Simulation summary

formula	case	theory	remark	E_t − E_V (+1/0, ML MoS2) [eV]
interstitial H atom close to the interface of amorphous HfO2 with single-layer MoS2	interface 1, depth 4.3 Å into a-HfO2, CN(Hf) = 1 and CN(O) = 1 for charge +1, CN(Hf) = 2 for charge -1	TASK	one site in one model; one charge is only metastable; the same calculation in HSE06 missed its lab check	4.68